Calculated properties

SrGeN$_2$ (space group I$\bar{4}$2d) by r2SCAN => magnetic moment 0.0 μ_B/atom
Ca$_3$Y$_2$O$_6$ (space group C2) by r2SCAN => magnetic moment 0.0 μ_B/atom
ZnCo$_2$Al$_2$O$_7$ (space group R3m) by r2SCAN => magnetic moment 0.0 μ_B/atom
KNdCuO3 (space group C2/m) by r2SCAN (remark: 4f moments left out) => magnetic moment 0.0 μ_B/atom
LiScO2 (space group I41/amd) by BEEF-vdW => magnetic moment 0.0 μ_B/atom
NaMgSbO4 (space group P1) by r2SCAN => magnetic moment 0.0 μ_B/atom
Rb$_3$BS$_3$ (space group P2$_1$/c) by r²SCAN+rVV10 => magnetic moment 0.0 μ_B/atom
MnClF (space group R$\bar{3}$m) by r²SCAN+rVV10 => magnetic moment 0.0 μ_B/atom
PaRu$_3$C (space group Pm$\bar{3}$m) by r2SCAN => magnetic moment 0.0 μ_B/atom
CaNbN2 (space group R-3m) by PBE => magnetic moment 0.0 μ_B/atom
LaIrGa (space group P4/nmm) by r2SCAN => magnetic moment 0.0 μ_B/atom
Mg$_3$Ga$_8$TeO$_{18}$ (space group P3) by r2SCAN => magnetic moment 0.0 μ_B/atom
BaRh4Al2As2 (space group I4/mmm) by r2SCAN => magnetic moment 0.0 μ_B/atom
Be$_4$WO$_7$ (space group P6$_3$mc) by r2SCAN => magnetic moment 0.0 μ_B/atom
Dy$_3$Ni$_6$Ga$_2$ (space group Im$\bar{3}$m) by r2SCAN (remark: 4f moments left out) => magnetic moment 0.0 μ_B/atom
CaMn$_4$Al$_8$ (space group I4/mmm) by r2SCAN => magnetic moment 0.0 μ_B/atom
HfAu$_2$ (space group I4/mmm) by r2SCAN (remark: the magnetic order is undecided) => magnetic moment 0.1 μ_B/atom
Al6C3N2 (space group R-3m) by HSE06 => magnetic moment 0.0 μ_B/atom
K7Bi9O24 (space group Pm) by r2SCAN => magnetic moment 0.0 μ_B/atom
gamma′-Ni$_3$Al by r2SCAN => magnetic moment 0.2 μ_B/atom; vs expt.: saturation moment per atom 0.0575 μB (L12)
La$_2$Pt$_2$InPbGe$_2$ (space group Immm) by r2SCAN => magnetic moment 0.0 μ_B/atom
LiPt (space group Pm-3m) by r²SCAN+rVV10 => magnetic moment 0.0 μ_B/atom
Bi$_2$MoO$_6$ (space group I$\bar{4}$2m) by r²SCAN+U => magnetic moment 0.0 μ_B/atom
rock-salt CaS by r2SCAN => magnetic moment 0.0 μ_B/atom